When V_In^{0} in InGaPSb in #160 (28-atom cell) is calculated with revPBE, the density of states within about 0.4 eV of the Fermi energy is 0.217 states/eV per atom.

We ran GGA-PBEsol on a 2D sheet of molybdenum diselenide (MoSe2) and found that its EA is 3.93 eV.

We ran GGA-PBE on V_Ge^{0} (site 2 of 3) in a sheet of germanium phosphide (GeP) (36-atom cell) (remark: doubtful) and found that its vacuum work function is 5.47 eV.

We ran GGA-PBE on gamma-TiCu in P4/nmm and found that its density of states within about 0.2 eV of the Fermi energy is 0.623 states/eV per atom and its avg. Fermi velocity vF is 3.785 10⁵ m/s.

When Zr_Y in tetragonal yttrium oxychloride (1 in 8) is calculated with r²SCAN, the calculated largest gap near EF is 4.248 eV and the calculated energy of the lowest unoccupied state relative to the highest occupied state is 1.073 eV.

We ran GGA-PBE on Cd2Sn3O8 in #12 and found that its calculated largest gap near EF is 1.070 eV and its calculated energy of the lowest unoccupied state relative to the highest occupied state is 1.070 eV.

We ran r²SCAN on the (11-20) surface of silver (Ag) in #166 (7.2 Å film) (remark: doubtful: the k-mesh, or the interpolation on it, may be too coarse) and found that its vacuum work function is 4.09 eV. Experimentally, Ag (Fm-3m) has a work function of 4.7 eV (clean surface).

When Ti3Ta2Nb3C4 in #156 is calculated with GGA-PBEsol (remark: doubtful: the average over energy may be far from the value at the Fermi level itself, and can even change the other way), the density of states within about 0.4 eV of the Fermi energy is 0.700 states/eV per atom.

When V_Na^{0} in K2NaGaP2 in #15 (24-atom cell) is calculated with GGA-PBE, the mean radial shift ⟨Δr⟩ of the defect's first neighbours (negative if inward) is -0.079 Å and the displacement d_max of the most displaced host atom is 0.280 Å.

We ran GGA-PBEsol on Ge2Bi2Te5 in #8 (remark: doubtful: the k-mesh, or the interpolation on it, may be too coarse) and found that its mean atomic volume is 31.6 Å³/atom.

When V_N^{0} (next to 2 Ge and 1 Si) in Ge3Si3N8 in #146 (28-atom cell) is calculated with vdW-DF-cx (remark: doubtful: the moment doesn't fit the electron count, so bands are partly filled on this k-mesh), the total magnetic moment per cell is 0.824 μ_B and the largest local magnetic moment (spin contribution) is 0.151 μ_B.

When the (10-10) surface of zirconium nitride (ZrN) in #194 (8.2 Å film) is calculated with r²SCAN (remark: doubtful: it includes the strain energy of another functional's geometry), the surface formation energy is 2.19 J/m^2.

When the (010) surface of Li2GaAlO4 in C2/m (7.2 Å film) is calculated with GGA-PBE, the EA is 3.27 eV.

We ran DFT-LDA on the (100) surface of LaPd2Sb2 in P4/nmm (9.2 Å film) and found that its vacuum work function is 4.38 eV.

We ran PBE+D4 on the (11-20) surface of wurtzite GaAs in P63mc (6.0 Å film) (remark: doubtful: it includes the strain energy of another functional's geometry) and found that its surface formation energy is 0.80 J/m^2. In the lab, GaAs (F-43m) shows a surface energy of 0.73 J/m² (single crystal, (110) face, indentation bend fracture).

We ran GGA-PBEsol on As_N (site 3 of 3) in Ti3CN2 in #2 (1 in 12) (remark: doubtful: two programs disagree under PBEsol) and found that its ΔE_sub is 5.24 eV.